formula, space group, case, functional, result, experimental value
barium hafnium tantalum oxide (Ba8Hf3Ta4O24), Cmmm, -, r²SCAN, ΔH_f -3.42 eV atom⁻¹, -
CuTaS2, P-3m1, -, r²SCAN, ΔH_f -0.77 eV atom⁻¹, -
scandium vanadate (0 0 1) surface, C2/m, atoms: as cut, r2SCAN+rVV10, ionisation potential from a semi-local functional 6.81 eV; electron affinity E_ea calculated with a semilocal XC functional 4.26 eV, -
strontium copper oxide (SrCu3O4), Cmmm, (0 0 1) surface plane, r²SCAN, surface energy γ 0.70 J/m², -
SnB3O6, P2, -, r²SCAN, ΔH_f -2.25 eV atom⁻¹, -
TaS2I2, C2/m, interstitial H, the study of a defect in HSE06 (with r2SCAN+rVV10's lattice and size correction), "E_A − E_VBM of the defect (HSE06) 0.92 eV; deepest defect level from the nearest band edge (HSE06) 0.92 eV; HSE06 ΔE_form(H_i, q = +1) at the top of the valence band with the chemical potential taken from H2 gas 1.71 eV", -
actinium gallium aluminum oxide (Ac2GaAlO6), P4/mmm, (1 1 2) surface plane, r²SCAN, surface energy γ 1.48 J/m², -
beryllium zirconium nitride (BeZrN2), P3m1, -, HSEsol, calculated electronic band gap 3.00 eV, -
Na2ZrCl6, P42/mnm, -, r2SCAN+rVV10, calculated density 2.49 g/cm3; cohesive energy E_c 3.97 eV atom⁻¹, Na2ZrCl6 (P-3m1): density 2.43 g/cm³ (298 K)
trirutile Ta2VO6, -, -, r2SCANh, magnetic moment 0.00 μ_B/atom, -
Tl3HgCdTa3O14, C2/c, -, PBEsol, "calculated smallest direct band-gap energy E_g,dir 0.64 eV", -
Zr-Zn-Pb compound Zr5ZnPb3, P63/mcm, -, r²SCAN, ΔH_f -0.44 eV atom⁻¹, -